Simulation summary

compound & symmetry & system & theory & remark & substitution energy [eV] \\
\hline
MoCo$_6$Al & P-6m2 & Fe$_{Co}$ center (site 2 of 2), 1 in 18 & PBEsol & - & 0.08 \\
Ba$_2$AuO$_2$Br & R-3m & Te$_{Br}$ center, 1 in 4 & r2SCAN & - & 3.21 \\
Pb$_8$S$_3$Se$_3$Te$_2$ & Pm & Al$_{Pb}$ center (site 1 of 8), 1 in 16 & PBEsol & - & 0.21 \\
ordered Ta$_{0.5}$Nb$_{0.5}$W & P4/mmm & Ti$_{Ta}$ center, 1 in 8 & HSE06 & - & 0.61 \\
Ba$_2$Zn$_2$Al & C2/m & Li$_{Zn}$ center (9-fold site), 1 in 12 & BEEF-vdW & doubtful: it includes the strain energy of another functional's geometry & 0.40 \\
ScRu4Sn3 & I4/mmm & Al substituting for Sn (site 2 of 2), 1 in 12 & r2SCAN & - & -1.03 \\
V$_6$MoRu & P4/mmm & Mn$_{V}$ center (site 1 of 3), 1 in 24 & r2SCAN & - & -0.17 \\
NiBiF$_5$ & C2/c & S$_{F}$ center (site 1 of 3), 1 in 20 & r2SCAN+rVV10 & not the ground state & 4.32 \\
Hf$_2$Ge & P-62m & Zr$_{Hf}$ center (11-fold site), 1 in 18 & r2SCAN & - & -0.29 \\
La$_2$TiIr$_4$Ge$_3$ & C222 & Co$_{Ir}$ center (site 1 of 3), 1 in 12 & HSE06 & doubtful: it includes the strain energy of another functional's geometry & 1.46 \\
L12 UAl$_3$ & - & Si$_{Al}$ center, 1 in 24 & HSE06 & not the ground state; doubtful & -0.09 \\
CaSiN$_2$ & Pna2$_1$ & S$_{N}$ center (site 2 of 2), 1 in 16 & PBEsol & - & 2.56 \\
ZrS & P4/nmm & Na substituting for Zr, 1 in 16 & r2SCAN+SOC & doubtful: it includes the strain energy of another functional's geometry & 0.08 \\
ordered Si$_{0.5}$Ge$_{0.1875}$Sn$_{0.3125}$ & P1 & Pb$_{Sn}$ center (next to 1 Ge and 3 Si), 1 in 10 & r2SCAN+SOC & doubtful: it includes the strain energy of another functional's geometry & 0.57 \\
Sr$_2$Ag$_3$InBi$_4$ & C222 & Pd$_{Ag}$ center (4-fold site), 1 in 9 & PBEsol & - & -0.39 \\
Ni$_3$AuInBi & P3m1 & Cd$_{In}$ center, 1 in 6 & PET-OMAD-S (machine-learned potential) & - & 0.21 \\
B2 VRu & - & Au$_{V}$ center, 1 in 16 & r2SCAN+rVV10 & - & 0.47 \\
Fr$_2$PdSe$_2$ & Immm & P$_{Se}$ center, 1 in 14 & r2SCAN+D3(BJ)-ATM & doubtful: it includes the strain energy of another functional's geometry & 1.65 \\
zinc-blende BeTe & - & Sn$_{Te}$ center, 1 in 27 & r2SCAN & doubtful & 3.52 \\
Ge & P-3m1 & Mo$_{Ge}$ center, 1 in 36 & PBEsol & - & 3.03 \\
Hf$_3$Rh$_2$In$_3$ & P31m & Sn$_{In}$ center, 1 in 18 & r2SCAN+SOC & doubtful: it includes the strain energy of another functional's geometry & -0.04 \\
BiGaTeO$_6$ & P312 & Zn$_{Ga}$ center, 1 in 6 & r2SCAN-L & doubtful: it includes the strain energy of another functional's geometry & 2.61 \\
Mg$_5$GaSn & P4/mmm & Hg$_{Ga}$ center, 1 in 8 & r2SCAN & - & -0.19 \\
Ca$_6$YSe$_8$ & I4/mmm & Cd$_{Ca}$ center, 1 in 12 & MACE-MPA-0 (machine-learned potential) & - & 3.45 \\